| Crystal | Symmetry | Case | Theory | Remark | Result |
|---|---|---|---|---|---|
| SnMn4Se2Te3 | #119 | - | WC | - | net moment 1.99 μB per atom |
| MnPt2Li | #225 | - | DFT (r2SCAN) | not the ground state | computed band gap 0.00 eV |
| Sc8ZrP6 | #148 | at 1.5 GPa | DFT (PBEsol) | - | volume 19.4 Å³ per atom |
| ordered Cd0.4Zn0.6Se0.6Te0.4 | #160 | at 2 GPa | evGW0@r2SCAN | - | computed band gap 1.15 eV |
| SbOBr3 | #12 | - | HSE06+D3(BJ) | - | computed smallest direct gap 1.594 eV |
| ordered In0.5Al0.5P0.5As0.5 | #31 | - | DFT (r2SCAN) | - | lowest optical phonon at the zone centre (negative if imaginary) 66.70 cm⁻¹ |
| ScAlBr6 | #225 | on the lattice of ScGaBr6 | DFT (r2SCAN) | doubtful | hole mass (harmonic mean over directions) 1.069 m_e |
| LaVNO | #123 | - | hybrid DFT (HSE06) | - | net moment 0.00 μB per atom |